Calculated properties

HSE06 gives Fe on Ga's site with added H near the interface of Al2O3 on GaN(0001) (3.4 Å into the GaN from its (0001) gallium-face interface with Al₂O₃ (interface 1)) (remark: one site in one model; this method missed its lab check) a one third of the trace of the 57Fe hyperfine tensor A, atom with the most spin, charge state 0 of -24.4 MHz.